First-principles data

r²SCAN predicts that In2Al3P5 (R3m) has a computed band gap of 1.43 eV.
HSE gives monoclinic Rb₂PbBr₄ (C2/m, #12) a computed band gap of 3.77 eV.
HSE gives orthorhombic CTe₂ (Ibam, #72) (C2/c before relaxation) a computed band gap of 0.74 eV.
HSE gives orthorhombic MnFe₃Co₂Pt₄ (Pmm2, #25) (keeping the MnFe₃Co₂Ni₄ lattice) a computed band gap of 0.00 eV.
optB88-vdW gives rhombohedral LuInO₃ (R3c, #161) a computed band gap of 2.52 eV.
N12 predicts that InGa5P2Bi4 (P3m1) has a computed band gap of 0.00 eV.
In experiments on unstrained SiO2 (amorphous, fused silica), the band gap is 9.0 eV (298 K). DD-PBE0 predicts that cubic SiO₂ (Ia3̄d, #230) (+1.5% biaxial strain in (111), no Poisson relaxation) has a computed band gap of 10.55 eV.
HSE12s predicts that BaZnSb2 (P4/nmm) (+0.8% biaxial strain in the (001) plane) has a computed band gap of 0.00 eV.
GW (G0W0 from r2SCAN) gives Fe2P2O7 (C2/m) (+1% uniaxial strain along [010]) (remark: doubtful: this method may have relaxed the cell to another structure than the given one) a computed band gap of 2.63 eV.
MVS gives rhombohedral CrSbF₆ (R3̄, #148) a computed band gap of 2.50 eV.
As measured, unstrained YVO4 (I41/amd) has an optical gap of 4.0 eV (approximate absorption edge). LDA predicts that zircon-type YVO₄ (biaxially strained by +1% in the (100) plane) has a computed band gap of 2.87 eV.
HSE gives rhombohedral In₃Al₄AsBi₆ (R3m, #160) (keeping the In₃Al₄AsSb₆ lattice) a computed band gap of 0.00 eV.
HSE predicts that LaAlTiO5 (C2/c) has a computed band gap of 5.27 eV.
LDA gives monoclinic NiAlCl₆ (C2/m, #12) (biaxially strained by +1.5% in the (100) plane) a computed band gap of 0.00 eV.
HSE06+D3 predicts that C3ClBrTe3 (P21/c) (at 4 GPa) has a computed band gap of 1.05 eV.
r²SCAN gives GaBNP (C2/m) a computed band gap of 1.57 eV.